Relaxed structures from a DFT study of Pd on Ir's site at the 1/2⟨110⟩ 60° dislocation in Ir (Fm-3m)

They can include metastable forms and reference structures, such as a clean host or a free molecule. Learned potentials proposed many of the starting structures, and made any amorphous part.

The defect in the dipole's cell (Ir629Pd), relaxed in PBEsol with the first 426 atoms held:
630
Lattice="41.2196 0 -0.6772 1.2199 26.5685 0.7014 0 0 8.1259" pbc="T T T"
Ir 24.336 1.26 -0.314
Ir 26.027 3.374 -0.24
Ir 32.51 5.323 -0.163
Ir 27.737 5.492 -0.171
Ir 22.82 5.698 -0.175
Ir 40.429 3.069 -0.131
Ir 37.247 5.254 -0.142
Ir 34.148 7.5 -0.118
Ir 38.822 7.468 -0.115
Ir 29.502 7.641 -0.119
Ir 24.94 7.872 -0.109
Ir 20.484 8.04 -0.073
Ir 35.735 9.694 -0.085
Ir 40.367 9.702 -0.11
Ir 31.114 9.81 -0.072
Ir 26.536 10.019 -0.053
Ir 16.011 7.983 0.024
Ir 21.998 10.23 -0.01
Ir 28.119 12.183 -0.007
Ir 23.564 12.403 0.025
Ir 17.475 10.246 0.074
Ir 19.005 12.484 0.07
Ir 25.146 14.57 0.064
Ir 15.953 14.682 0.139
Ir 20.551 14.695 0.09
Ir 22.118 16.889 0.12
Ir 12.946 10.178 0.213
Ir 14.444 12.432 0.158
Ir 11.351 14.57 0.23
Ir 23.715 19.074 0.159
Ir 11.497 7.925 0.259
Ir 9.859 12.287 0.304
Ir 23.893 25.694 0.313
Ir 8.376 9.992 0.387
Ir 5.27 12.09 0.448
Ir 6.76 14.384 0.36
Ir 2.274 7.549 0.544
Ir 6.922 7.704 0.468
Ir 3.773 9.811 0.503
Ir 2.463 0.949 0.604
Ir 3.997 3.19 0.607
Ir 0.762 5.301 0.563
Ir 5.506 5.436 0.586
Ir 0.671 11.952 0.553
Ir 7.292 1.122 0.678
Ir 8.803 3.365 0.669
Ir 10.305 5.602 0.677
Ir 12.145 1.304 0.775
Ir 17.028 1.386 0.948
Ir 13.699 3.519 0.879
Ir 21.9 1.357 1.022
Ir 18.641 3.585 1.041
Ir 23.597 3.489 1.104
Ir 15.245 5.711 1.092
Ir 34.88 5.274 1.2
Ir 39.614 5.263 1.228
Ir 30.131 5.398 1.186
Ir 25.317 5.599 1.183
Ir 20.22 5.746 1.175
Ir 36.484 7.469 1.239
Ir 41.159 7.496 1.235
Ir 31.819 7.558 1.235
Ir 27.206 7.746 1.238
Ir 18.258 8.008 1.315
Ir 22.705 7.995 1.259
Ir 33.421 9.737 1.276
Ir 38.051 9.682 1.26
Ir 28.818 9.905 1.289
Ir 24.265 10.141 1.319
Ir 19.733 10.259 1.379
Ir 25.842 12.299 1.363
Ir 21.284 12.469 1.398
Ir 22.851 14.649 1.43
Ir 5.482 23.209 1.39
Ir 6.988 25.452 1.382
Ir 13.752 7.978 1.495
Ir 15.216 10.219 1.49
Ir 16.726 12.467 1.462
Ir 13.652 14.636 1.533
Ir 18.251 14.704 1.465
Ir 24.428 16.827 1.468
Ir 15.171 16.891 1.512
Ir 19.802 16.921 1.481
Ir 12.038 19.034 1.535
Ir 16.707 19.131 1.51
Ir 21.382 19.122 1.511
Ir 8.789 21.141 1.481
Ir 13.537 21.285 1.504
Ir 18.272 21.353 1.531
Ir 10.291 23.387 1.456
Ir 15.081 23.522 1.514
Ir 11.82 25.629 1.454
Ir 12.154 12.372 1.579
Ir 9.054 14.484 1.645
Ir 10.546 16.768 1.584
Ir 7.398 18.868 1.626
Ir 23.007 21.306 1.554
Ir 24.653 23.467 1.613
Ir 19.867 23.557 1.579
Ir 16.652 25.742 1.564
Ir 21.483 25.749 1.647
Ir 9.222 7.81 1.74
Ir 10.664 10.097 1.656
Ir 7.565 12.187 1.735
Ir 5.95 16.577 1.71
Ir 6.079 9.893 1.807
Ir 4.466 14.286 1.794
Ir 1.602 3.119 1.934
Ir 3.131 5.362 1.928
Ir 4.603 7.618 1.871
Ir 1.461 9.747 1.895
Ir 2.972 12.011 1.86
Ir 4.875 1.031 1.997
Ir 6.399 3.274 1.99
Ir 7.892 5.521 1.958
Ir 9.719 1.218 2.072
Ir 11.224 3.461 2.081
Ir 14.583 1.353 2.225
Ir 19.468 1.397 2.347
Ir 16.165 3.555 2.34
Ir 12.782 5.647 2.277
Ir 24.336 1.26 2.395
Ir 21.138 3.581 2.435
Ir 26.027 3.374 2.469
Ir 32.51 5.323 2.546
Ir 27.737 5.492 2.538
Ir 17.706 5.741 2.507
Ir 22.82 5.698 2.534
Ir 40.429 3.069 2.577
Ir 37.247 5.254 2.567
Ir 34.148 7.5 2.59
Ir 38.822 7.468 2.594
Ir 29.502 7.641 2.589
Ir 24.94 7.872 2.6
Ir 20.484 8.04 2.636
Ir 35.735 9.694 2.624
Ir 40.367 9.702 2.598
Ir 31.114 9.81 2.636
Ir 16.011 7.983 2.732
Ir 26.536 10.019 2.656
Ir 21.998 10.23 2.698
Ir 28.119 12.183 2.702
Ir 23.564 12.403 2.733
Ir 4.559 25.355 2.693
Ir 17.475 10.246 2.783
Ir 19.005 12.484 2.778
Ir 25.146 14.57 2.772
Ir 15.953 14.682 2.848
Ir 20.551 14.695 2.799
Ir 17.486 16.921 2.847
Ir 22.118 16.889 2.828
Ir 6.395 21.055 2.807
Ir 11.166 21.22 2.848
Ir 7.888 23.301 2.78
Ir 12.688 23.464 2.837
Ir 9.407 25.544 2.772
Ir 12.946 10.178 2.922
Ir 14.444 12.432 2.867
Ir 11.351 14.57 2.938
Ir 12.857 16.839 2.896
Ir 9.711 18.96 2.923
Ir 14.371 19.093 2.871
Ir 19.045 19.142 2.863
Ir 23.715 19.074 2.867
Ir 15.905 21.333 2.87
Ir 20.639 21.343 2.898
Ir 17.475 23.554 2.904
Ir 14.233 25.7 2.857
Ir 11.497 7.925 2.968
Ir 9.859 12.287 3.013
Ir 8.244 16.68 2.993
Ir 22.258 23.529 2.953
Ir 23.893 25.694 3.022
Ir 19.07 25.762 2.969
Ir 8.376 9.992 3.096
Ir 6.76 14.384 3.069
Ir 5.106 18.754 3.079
Ir 6.922 7.704 3.177
Ir 3.773 9.811 3.212
Ir 5.27 12.09 3.156
Ir 2.463 0.949 3.312
Ir 3.997 3.19 3.316
Ir 0.762 5.301 3.272
Ir 5.506 5.436 3.295
Ir 2.274 7.549 3.253
Ir 0.671 11.952 3.262
Ir 7.292 1.122 3.386
Ir 8.803 3.365 3.377
Ir 10.305 5.602 3.386
Ir 12.145 1.304 3.484
Ir 13.699 3.519 3.587
Ir 17.028 1.386 3.657
Ir 21.9 1.357 3.731
Ir 18.641 3.585 3.749
Ir 23.597 3.489 3.813
Ir 15.245 5.711 3.801
Ir 34.88 5.274 3.908
Ir 39.614 5.263 3.937
Ir 30.131 5.398 3.894
Ir 25.317 5.599 3.892
Ir 20.22 5.746 3.883
Ir 36.484 7.469 3.947
Ir 41.159 7.496 3.944
Ir 31.819 7.558 3.943
Ir 27.206 7.746 3.947
Ir 18.258 8.008 4.023
Ir 22.705 7.995 3.968
Ir 33.421 9.737 3.985
Ir 38.051 9.682 3.968
Ir 28.818 9.905 3.998
Ir 24.265 10.141 4.028
Ir 19.733 10.259 4.088
Ir 25.842 12.299 4.071
Ir 21.284 12.469 4.106
Ir 22.851 14.649 4.139
Ir 5.482 23.209 4.098
Ir 6.988 25.452 4.091
Ir 13.752 7.978 4.203
Ir 15.216 10.219 4.199
Ir 16.726 12.467 4.17
Ir 13.652 14.636 4.241
Ir 18.251 14.704 4.174
Ir 24.428 16.827 4.177
Ir 15.171 16.891 4.221
Ir 19.802 16.921 4.19
Ir 12.038 19.034 4.244
Ir 16.707 19.132 4.218
Ir 21.382 19.122 4.219
Ir 8.789 21.141 4.19
Ir 13.537 21.285 4.213
Ir 18.272 21.353 4.239
Ir 10.291 23.387 4.164
Ir 15.081 23.522 4.222
Ir 11.82 25.629 4.163
Ir 12.154 12.372 4.288
Ir 10.546 16.768 4.292
Ir 7.398 18.868 4.335
Ir 23.007 21.306 4.263
Ir 24.653 23.467 4.322
Ir 19.867 23.557 4.287
Ir 16.652 25.742 4.273
Ir 9.222 7.81 4.449
Ir 10.664 10.097 4.365
Ir 7.565 12.187 4.444
Ir 9.054 14.484 4.353
Ir 5.95 16.577 4.419
Ir 21.483 25.749 4.355
Ir 6.079 9.893 4.516
Ir 4.466 14.286 4.503
Ir 1.602 3.119 4.642
Ir 3.131 5.362 4.637
Ir 4.603 7.618 4.579
Ir 1.461 9.747 4.604
Ir 2.972 12.011 4.569
Ir 4.875 1.031 4.705
Ir 6.399 3.274 4.699
Ir 7.892 5.521 4.667
Ir 9.719 1.218 4.78
Ir 11.224 3.461 4.79
Ir 14.583 1.353 4.933
Ir 16.165 3.555 5.048
Ir 12.782 5.647 4.985
Ir 24.336 1.26 5.103
Ir 19.468 1.397 5.056
Ir 21.138 3.581 5.144
Ir 26.027 3.374 5.178
Ir 27.737 5.492 5.246
Ir 17.706 5.741 5.216
Ir 22.82 5.698 5.243
Ir 40.429 3.069 5.286
Ir 32.51 5.323 5.254
Ir 37.247 5.254 5.275
Ir 34.148 7.5 5.299
Ir 38.822 7.468 5.302
Ir 29.502 7.641 5.298
Ir 24.94 7.872 5.308
Ir 20.484 8.04 5.344
Ir 35.735 9.694 5.333
Ir 40.367 9.702 5.307
Ir 31.114 9.81 5.345
Ir 16.011 7.983 5.441
Ir 26.536 10.019 5.365
Ir 21.998 10.23 5.407
Ir 28.119 12.183 5.411
Ir 23.564 12.403 5.442
Ir 4.559 25.355 5.402
Ir 17.475 10.246 5.492
Ir 19.005 12.484 5.487
Ir 25.146 14.57 5.481
Ir 20.551 14.695 5.508
Ir 22.118 16.889 5.537
Ir 6.395 21.055 5.516
Ir 7.888 23.301 5.489
Ir 12.688 23.464 5.546
Ir 9.407 25.544 5.481
Ir 12.946 10.178 5.63
Ir 14.444 12.432 5.576
Ir 11.351 14.57 5.647
Ir 15.953 14.682 5.556
Ir 12.857 16.839 5.605
Ir 17.486 16.921 5.556
Ir 9.711 18.96 5.631
Ir 14.371 19.093 5.58
Ir 19.045 19.142 5.572
Ir 23.715 19.074 5.576
Ir 11.166 21.22 5.557
Ir 15.905 21.333 5.579
Ir 20.639 21.343 5.607
Ir 17.475 23.554 5.613
Ir 14.233 25.7 5.565
Ir 11.497 7.925 5.676
Ir 9.859 12.287 5.722
Ir 8.244 16.68 5.702
Ir 22.258 23.529 5.662
Ir 23.893 25.694 5.73
Ir 19.07 25.762 5.678
Ir 8.376 9.992 5.804
Ir 6.76 14.384 5.778
Ir 5.106 18.754 5.788
Ir 6.922 7.704 5.885
Ir 3.773 9.811 5.921
Ir 5.27 12.09 5.865
Ir 2.463 0.949 6.021
Ir 3.997 3.19 6.024
Ir 0.762 5.301 5.981
Ir 5.506 5.436 6.003
Ir 2.274 7.549 5.961
Ir 0.671 11.952 5.971
Ir 7.292 1.122 6.095
Ir 8.803 3.365 6.086
Ir 10.305 5.602 6.094
Ir 12.145 1.304 6.192
Ir 13.699 3.519 6.296
Ir 17.028 1.386 6.366
Ir 21.9 1.357 6.439
Ir 23.597 3.489 6.521
Ir 18.641 3.585 6.458
Ir 15.245 5.711 6.509
Ir 34.88 5.274 6.617
Ir 39.614 5.263 6.645
Ir 30.131 5.398 6.603
Ir 25.317 5.599 6.6
Ir 20.22 5.746 6.592
Ir 36.484 7.469 6.656
Ir 41.159 7.496 6.652
Ir 31.819 7.558 6.652
Ir 27.206 7.746 6.655
Ir 18.258 8.008 6.732
Ir 22.705 7.995 6.677
Ir 33.421 9.737 6.694
Ir 38.051 9.682 6.677
Ir 28.818 9.905 6.707
Ir 24.265 10.141 6.737
Ir 19.733 10.259 6.796
Ir 25.842 12.299 6.78
Ir 21.284 12.469 6.815
Ir 22.851 14.649 6.848
Ir 5.482 23.209 6.807
Ir 6.988 25.452 6.799
Ir 13.752 7.978 6.912
Ir 15.216 10.219 6.908
Ir 16.726 12.467 6.879
Ir 18.251 14.704 6.882
Ir 24.428 16.827 6.886
Ir 15.171 16.891 6.929
Ir 19.802 16.921 6.899
Ir 16.707 19.132 6.927
Ir 21.382 19.122 6.928
Ir 8.789 21.141 6.899
Ir 13.537 21.285 6.922
Ir 18.272 21.353 6.948
Ir 10.291 23.387 6.873
Ir 15.081 23.522 6.931
Ir 11.82 25.629 6.871
Ir 12.154 12.372 6.997
Ir 13.652 14.636 6.95
Ir 10.546 16.768 7.001
Ir 7.398 18.868 7.043
Ir 12.038 19.034 6.952
Ir 23.007 21.306 6.971
Ir 24.653 23.467 7.03
Ir 19.867 23.557 6.996
Ir 16.652 25.742 6.982
Ir 10.664 10.097 7.074
Ir 9.054 14.484 7.062
Ir 5.95 16.577 7.128
Ir 21.483 25.749 7.064
Ir 9.222 7.81 7.158
Ir 6.079 9.893 7.224
Ir 7.565 12.187 7.153
Ir 4.466 14.286 7.211
Ir 3.131 5.362 7.346
Ir 4.603 7.618 7.288
Ir 1.461 9.747 7.313
Ir 2.972 12.011 7.277
Ir 4.875 1.031 7.414
Ir 1.602 3.119 7.351
Ir 6.399 3.274 7.407
Ir 7.892 5.521 7.376
Ir 9.719 1.218 7.489
Ir 11.224 3.461 7.498
Ir 14.583 1.353 7.642
Ir 12.782 5.647 7.694
Ir 19.468 1.397 7.765
Ir 16.165 3.555 7.757
Ir 21.138 3.581 7.852
Ir 17.706 5.741 7.925
Ir 4.559 25.355 8.11
Ir 6.395 21.055 8.225
Ir 7.888 23.301 8.198
Ir 9.407 25.544 8.19
Ir 12.857 16.839 8.313
Ir 17.486 16.921 8.265
Ir 9.711 18.96 8.34
Ir 14.371 19.093 8.289
Ir 19.045 19.142 8.28
Ir 11.166 21.22 8.266
Ir 15.905 21.333 8.287
Ir 20.639 21.343 8.316
Ir 12.688 23.464 8.254
Ir 17.475 23.554 8.321
Ir 14.233 25.7 8.274
Ir 8.244 16.68 8.411
Ir 22.258 23.529 8.371
Ir 19.07 25.762 8.387
Ir 5.106 18.754 8.497
Ir 34.019 0.87 -0.26
Ir 29.19 1.041 -0.292
Ir 38.842 0.85 -0.191
Ir 35.643 3.056 -0.192
Ir 30.855 3.169 -0.223
Ir 37.292 11.901 -0.064
Ir 38.824 14.132 -0.054
Ir 40.34 16.376 -0.075
Ir 41.806 18.626 -0.059
Ir 32.692 11.984 -0.032
Ir 34.266 14.156 0.002
Ir 29.71 14.353 0.036
Ir 35.823 16.355 0.029
Ir 31.289 16.514 0.081
Ir 26.728 16.741 0.107
Ir 37.307 18.598 0.093
Ir 32.878 18.663 0.139
Ir 28.342 18.903 0.156
Pd 35.179 20.862 0.215
Ir 30.159 21.053 0.211
Ir 25.382 21.24 0.206
Ir 40.25 20.882 0.275
Ir 36.875 23.027 0.349
Ir 31.907 23.159 0.284
Ir 27.054 23.38 0.269
Ir 28.73 25.5 0.338
Ir 3.664 16.476 0.445
Ir 38.467 25.213 0.429
Ir 33.594 25.278 0.365
Ir 2.172 14.21 0.516
Ir 41.786 23.075 0.469
Ir 36.43 0.844 1.122
Ir 31.609 0.942 1.076
Ir 26.765 1.151 1.052
Ir 33.252 3.095 1.145
Ir 28.447 3.266 1.122
Ir 38.034 3.047 1.187
Ir 34.992 11.924 1.308
Ir 39.59 11.914 1.265
Ir 30.4 12.073 1.334
Ir 36.546 14.12 1.334
Ir 41.104 14.159 1.254
Ir 38.083 16.354 1.336
Ir 3.971 20.986 1.342
Ir 2.134 25.28 1.273
Ir 31.986 14.239 1.374
Ir 27.431 14.466 1.405
Ir 33.554 16.399 1.413
Ir 39.55 18.615 1.393
Ir 29.015 16.633 1.451
Ir 35.094 18.546 1.474
Ir 30.624 18.789 1.504
Ir 26.037 19 1.513
Ir 32.568 20.932 1.572
Ir 37.818 20.859 1.597
Ir 27.763 21.152 1.565
Ir 29.466 23.277 1.631
Ir 39.329 23.047 1.748
Ir 34.324 23.059 1.672
Ir 36.024 25.211 1.746
Ir 31.157 25.388 1.705
Ir 26.308 25.605 1.682
Ir 40.915 25.246 1.848
Ir 0.05 0.889 1.905
Ir 1.386 16.409 1.886
Ir 2.839 18.653 1.851
Ir 34.02 0.871 2.449
Ir 29.189 1.042 2.416
Ir 1.486 20.936 2.427
Ir 38.849 0.855 2.52
Ir 35.642 3.055 2.516
Ir 30.854 3.17 2.485
Ir 37.293 11.9 2.645
Ir 40.34 16.378 2.634
Ir 41.806 18.625 2.649
Ir 32.692 11.983 2.676
Ir 38.824 14.132 2.655
Ir 34.266 14.155 2.71
Ir 29.71 14.352 2.744
Ir 35.823 16.349 2.735
Ir 3.047 23.116 2.667
Ir 31.289 16.513 2.789
Ir 26.728 16.74 2.816
Ir 37.308 18.594 2.798
Ir 32.87 18.654 2.844
Ir 28.342 18.902 2.864
Ir 35.226 20.874 2.942
Ir 30.163 21.051 2.922
Ir 25.377 21.24 2.915
Ir 40.251 20.884 2.984
Ir 36.829 23.007 3.041
Ir 31.891 23.16 2.995
Ir 27.052 23.38 2.978
Ir 28.73 25.5 3.047
Ir 38.465 25.212 3.14
Ir 33.593 25.276 3.075
Ir 2.172 14.211 3.225
Ir 3.664 16.477 3.154
Ir 41.784 23.079 3.175
Ir 36.431 0.844 3.83
Ir 31.612 0.935 3.784
Ir 26.764 1.152 3.761
Ir 28.448 3.265 3.831
Ir 38.034 3.048 3.896
Ir 33.251 3.096 3.853
Ir 34.992 11.925 4.017
Ir 39.59 11.914 3.974
Ir 30.401 12.073 4.043
Ir 36.545 14.128 4.043
Ir 41.104 14.158 3.962
Ir 38.083 16.356 4.045
Ir 2.132 25.279 3.981
Ir 31.986 14.24 4.083
Ir 27.431 14.467 4.114
Ir 33.556 16.4 4.121
Ir 39.551 18.617 4.103
Ir 3.972 20.985 4.052
Ir 29.015 16.633 4.159
Ir 35.091 18.563 4.177
Ir 30.622 18.785 4.213
Ir 26.038 19.001 4.222
Ir 32.637 20.941 4.274
Ir 37.777 20.863 4.297
Ir 27.77 21.152 4.272
Ir 29.466 23.278 4.339
Ir 34.344 23.043 4.373
Ir 31.153 25.391 4.412
Ir 26.308 25.605 4.391
Ir 39.324 23.041 4.454
Ir 36.033 25.213 4.457
Ir 0.05 0.888 4.614
Ir 1.386 16.409 4.594
Ir 2.839 18.654 4.56
Ir 40.909 25.242 4.557
Ir 29.189 1.042 5.126
Ir 1.468 20.936 5.13
Ir 34.021 0.871 5.158
Ir 38.848 0.854 5.227
Ir 35.642 3.055 5.225
Ir 30.854 3.17 5.194
Ir 40.34 16.376 5.341
Ir 37.293 11.9 5.353
Ir 32.692 11.983 5.385
Ir 38.824 14.132 5.363
Ir 34.265 14.155 5.42
Ir 35.823 16.349 5.446
Ir 41.807 18.622 5.358
Ir 3.048 23.114 5.374
Ir 29.71 14.352 5.454
Ir 31.289 16.512 5.498
Ir 26.728 16.74 5.525
Ir 37.308 18.592 5.511
Ir 32.868 18.653 5.556
Ir 28.342 18.901 5.574
Ir 35.225 20.857 5.612
Ir 30.162 21.052 5.624
Ir 25.378 21.24 5.623
Ir 40.253 20.883 5.696
Ir 31.895 23.162 5.7
Ir 27.052 23.38 5.686
Ir 36.821 23 5.774
Ir 38.462 25.211 5.846
Ir 33.594 25.277 5.784
Ir 28.73 25.5 5.755
Ir 2.172 14.211 5.933
Ir 3.664 16.476 5.862
Ir 41.788 23.077 5.887
Ir 36.429 0.844 6.539
Ir 31.608 0.943 6.492
Ir 26.765 1.151 6.47
Ir 28.447 3.266 6.539
Ir 38.034 3.048 6.605
Ir 33.252 3.096 6.561
Ir 34.992 11.924 6.725
Ir 39.59 11.914 6.682
Ir 41.104 14.159 6.671
Ir 2.133 25.28 6.69
Ir 30.4 12.073 6.751
Ir 36.546 14.12 6.751
Ir 31.985 14.238 6.792
Ir 27.431 14.466 6.823
Ir 33.554 16.398 6.829
Ir 38.082 16.354 6.754
Ir 39.551 18.613 6.809
Ir 3.977 20.985 6.762
Ir 29.015 16.633 6.868
Ir 35.09 18.545 6.876
Ir 30.624 18.79 6.923
Ir 26.037 19 6.93
Ir 32.558 20.928 6.974
Ir 37.817 20.853 6.994
Ir 27.763 21.152 6.98
Ir 29.465 23.278 7.048
Ir 34.324 23.059 7.071
Ir 31.156 25.387 7.12
Ir 26.308 25.605 7.099
Ir 39.327 23.044 7.161
Ir 36.023 25.207 7.165
Ir 0.049 0.888 7.323
Ir 1.386 16.409 7.303
Ir 2.839 18.653 7.268
Ir 40.914 25.244 7.265
Ir 1.487 20.935 7.841
Ir 3.047 23.116 8.082
